According to rev-vdW-DF2, CsCdTlCl$_6$ [P312] has a volume of 33.9 Å³ per atom. According to DFT (PBEsol), Rb$_2$TlRhF$_6$ [Fm$\bar{3}$m] (remark: without LO-TO splitting) has a highest zone-center phonon frequency of 510 cm⁻¹. At the r2SCAN meta-GGA level, InAl$_2$PAs$_2$ [I$\bar{4}$m2] shows a hole mass (harmonic mean over directions) of 0.248 m_e. At the PET-OMAD-S (machine-learned potential) level, RbY2InS4 [P-6m2] shows an elastic constant C44 of 24.66 GPa, a Poisson's ratio (Hill average) of 0.262, a longitudinal speed of sound in a polycrystal of 4.446 km/s, a transverse speed of sound in a polycrystal of 2.526 km/s and an elastic Debye temperature of 284.2 K. At the r2SCAN meta-GGA level, ilmenite cadmium metastannate [R$\bar{3}$] (biaxially strained by +1.2% in the (10$\bar{1}$0) plane) (remark: without LO-TO splitting) shows a highest zone-center phonon frequency of 614 cm⁻¹. At the r2SCAN+D3(BJ) level, CuCN (cuprous cyanide) [P6mm] (cell parameters taken from AuCN) shows a calculated band gap of 1.47 eV. At the vdW-DF-cx level, VGeP [P4/nmm] shows a density of states within about 0.2 eV of the Fermi level of 0.310 states/eV per atom. According to rev-vdW-DF2, Te$_2$Se [R3m] (P = 1 GPa) (remark: without LO-TO splitting) has a highest zone-center phonon frequency of 197 cm⁻¹. According to PET-OMAD-S (machine-learned potential), RuB [P63/mmc] has a volume of 10.0 Å³ per atom. According to HSE06 hybrid DFT, ordered In$_{0.5}$Ga$_{0.5}$As$_{0.5}$P$_{0.5}$ [P$\bar{4}$m2] ([001] axis strained uniaxially by +1.5%) has a mean transverse strain of -0.481 %. According to r2SCAN meta-GGA, Ti$_3$W$_3$Al$_2$C$_4$ [P3m1] has a resistivity from phonons at 300 K (in the basal plane) of 58.11 μΩ cm, a resistivity from phonons at 300 K (along c) of 717.8 μΩ cm, an electron-phonon coupling constant λ of 0.545 and an electrons' mean free path at 300 K of 2.626 nm. According to AM05, Hf$_3$TaAs [Pm$\bar{3}$m] has a density of states within about 0.2 eV of the Fermi level of 0.709 states/eV per atom.